Computed values

Crystal & Case & Method & Remark & ΔRA relative to the clean boundary [fΩ m²] & ASR (area-specific resistance) [fΩ m²] & Mean electron reflectance [%] & Area-normalised Landauer conductance, G/A [×10¹⁵ S/m²] \\
\hline
fluorine-containing Σ = 3 (111)[11̄0] symmetrical tilt (coherent twin) boundary in face-centred cubic Al & solute in place of Al, solute density per area 2.89 nm⁻² & PBEsol + Landauer transport & the same calculation in r2SCAN missed its lab check on pure metals' clean boundaries; the solute hardly binds there; the solute's site lies off the boundary plane; may not be converged & 0.168 & 0.299 & 30.6 & 1.021 \\
fcc Ir Σ5(001) twist GB with Co solute & solute in place of Ir, solute density per area 1.35 nm⁻² & PBEsol + Landauer transport & the same calculation in r2SCAN missed its lab check on pure metals' clean boundaries; what a magnetic solute adds depends strongly on the functional; the functionals differ on the solute's moment; may not be converged & 0.020 & 0.621 & 55.9 & 0.9006 \\